We ran rev-vdW-DF2//r2SCAN+rVV10 on bis(tert-butylimido)bis(dimethylamido)molybdenum adsorbed on a full inhibitor layer of aniline (bound by aniline → C6H6N* + ½ H2; 2.6 per nm²), less one molecule per cell, on clean (110) surface of molybdenum (A = 1.54 nm² per cell) (remark: not checked against measurements) and found that its molecular adsorption energy (negative if bound) is -0.91 eV.
When MoO2Br2 adsorbed on a-SiO2 with an OH site density of 4.1 sites/nm² (A = 1.45 nm² per cell) is calculated with rev-vdW-DF2//r2SCAN+rVV10 (remark: not checked against measurements; one patch of a glass that a learned potential made; the slab has a lower form), the molecular adsorption energy (negative if bound) is -0.82 eV.
When tetrakis(dimethylamido)hafnium adsorbed on a full inhibitor layer of methanethiol (bound by MeSH → CH3S* + ½ H2; 6.3 per nm²), less one molecule per cell, on bare Ru(0001) (1.57 nm² cell) is calculated with r2SCAN+rVV10 (remark: not checked against measurements; the inhibitors move aside, over an unknown barrier), the molecular adsorption energy (negative if bound) is -0.77 eV.
When GeH4 adsorbed on a-HfO2 with an OH site density of 6.7 sites/nm² (A = 1.19 nm² per cell) is calculated with r2SCAN+rVV10 (remark: not checked against measurements; one patch of a glass that a learned potential made), the molecular adsorption energy (negative if bound) is -0.41 eV.
We ran r2SCAN+rVV10 on Mo(CO)6 adsorbed on a full inhibitor layer of trimethylamine (bound by NMe3 → C3H8N* + ½ H2; 3.4 per nm²) on clean (110) surface of tungsten (A = 1.48 nm² per cell) (remark: not checked against measurements) and found that its molecular adsorption energy (negative if bound) is -0.50 eV.
We ran rev-vdW-DF2//r2SCAN+rVV10 on tetrakis(dimethylamido)zirconium adsorbed on a full inhibitor layer of bis(dimethylamino)dimethylsilane (bound by SiMe2(NMe2)2 → SiC4H12N* + C2H6N*; 1.1 per nm²) on bare TiN(100) (1.78 nm² cell) (remark: not checked against measurements) and found that its molecular adsorption energy (negative if bound) is -0.69 eV.
When Mo(CO)6 adsorbed on Si(100)-(2×1), with one Cl on each dimer atom (1.18 nm² cell) is calculated with HSE06-D3(BJ)//r2SCAN+rVV10 (remark: not checked against measurements), the molecular adsorption energy (negative if bound) is -0.38 eV.
When tetrakis(dimethylamido)hafnium adsorbed on a full inhibitor layer of butyltrihydroxysilane (bound by Si(nBu)(OH)3 + NH2* → SiC4H11O3* + NH3; 3.4 per nm²), less one molecule per cell, on a-Si3N4 surface bearing 4.3 NH2 groups and 4.3 NH groups per nm² (A = 1.16 nm² per cell) is calculated with rev-vdW-DF2//r2SCAN+rVV10 (remark: not checked against measurements; one patch of a glass that a learned potential made; the reference layer relaxed to a lower form; the slab has a lower form), the molecular adsorption energy (negative if bound) is -1.20 eV.
When MoO2Cl2 adsorbed on a full inhibitor layer of aniline (bound by aniline + OH* → C6H6N* + H2O; 3.9 per nm²) on a-Ta2O5 with an OH site density of 4.7 sites/nm² (A = 1.27 nm² per cell) is calculated with r2SCAN+rVV10 (remark: not checked against measurements; one patch of a glass that a learned potential made; the slab has a lower form), the molecular adsorption energy (negative if bound) is -0.54 eV.
When tricarbonyl(trimethylenemethane)ruthenium adsorbed on a full inhibitor layer of bis(dimethylamino)dimethylsilane (bound by SiMe2(NMe2)2 + H* → SiC4H12N* + C2H7N; 1.8 per nm²) on a-Al2O3 with an OH site density of 7.2 sites/nm² (A = 1.11 nm² per cell) is calculated with HSE06-D3(BJ)//r2SCAN+rVV10 (remark: not checked against measurements; one patch of a glass that a learned potential made; the slab has a lower form), the molecular adsorption energy (negative if bound) is -0.57 eV.
When (cyclopentadienyl)tris(dimethylamido)hafnium adsorbed on amorphous Si2N2O with 1.7 NH2, 3.4 OH and 3.4 NH per nm² (1.18 nm² cell) is calculated with HSE06-D3(BJ)//r2SCAN+rVV10 (remark: not checked against measurements; one patch of a glass that a learned potential made; the slab has a lower form), the molecular adsorption energy (negative if bound) is -1.06 eV.
When bis(ethylcyclopentadienyl)ruthenium adsorbed on a full inhibitor layer of bis(dimethylamino)dimethylsilane (bound by SiMe2(NMe2)2 + H* → SiC4H12N* + C2H7N; 2.3 per nm²), less one molecule per cell, on m-ZrO2(-111) hydroxylated with 4.5 bridging OH nm⁻² (A = 1.33 nm² per cell) is calculated with ωB97M-V//r2SCAN+rVV10 (remark: not checked against measurements), the molecular adsorption energy (negative if bound) is -1.34 eV.
We ran HSE06-D3(BJ)//r2SCAN+rVV10 on tricarbonyl(2,3-dimethylbutadiene)ruthenium adsorbed on a-TiO2 with an OH site density of 4.1 sites/nm² (A = 1.46 nm² per cell) (remark: not checked against measurements; one patch of a glass that a learned potential made) and found that its molecular adsorption energy (negative if bound) is -1.20 eV.
When MoCl5 adsorbed on a full inhibitor layer of 3-hexyne (bound by hexyne → C6H9* + ½ H2; 2.7 per nm²) on clean (111) surface of copper (A = 1.48 nm² per cell) is calculated with r2SCAN+rVV10 (remark: not checked against measurements), the molecular adsorption energy (negative if bound) is -2.06 eV.
When MoOCl4 adsorbed on bare WC(0001), ending in W (A = 0.88 nm² per cell) is calculated with optB88-vdW//r2SCAN+rVV10 (remark: not checked against measurements), the molecular adsorption energy (negative if bound) is -3.63 eV.
We ran RPBE//r2SCAN+rVV10 on MoOCl4 adsorbed on clean (0001) surface of cobalt (A = 0.84 nm² per cell) (remark: not checked against measurements; the adsorbed molecule has a nearly broken bond) and found that its molecular adsorption energy (negative if bound) is -1.29 eV.